Calculated properties

Calculations on neutral antisite vanadium on the zirconium sublattice in Zr$_2$V$_3$Pt intermetallic (P6$_3$/mmc) (36-atom cell, from the pure elements) with DFT (PBEsol) yield a formation energy of 1.1 eV.

With DFT (PBEsol), we obtain for neutral antisite scandium on the tin sublattice (ScSn) in Mg$_2$ScSn intermetallic (P4/mmm) (32-atom cell, from the pure elements) a formation energy of 2.6 eV.

With BLYP, we obtain for a neutral gallium self-interstitial (Ga$_{i}$) in lanthanum gold gallium antimonide (La$_2$Au$_4$Ga$_3$Sb) (P$\bar{4}$m2) (30-atom cell, from the pure elements) (remark: doubtful: it includes the strain energy of another functional's geometry) a formation energy of 2.2 eV.

Calculations on neutral antisite tin on the lead sublattice (SnPb) (site 1 of 2) in tin lead sulfide (SnPbS$_2$) (Pmmm) (24-atom cell, from the pure elements) with DFT (PBEsol) yield a formation energy of 0.2 eV.